According to DFT (r2SCAN), Mg3Hg2O5 in I4/mmm has a DOS within ~0.2 eV of EF of 0.088 states/eV per atom.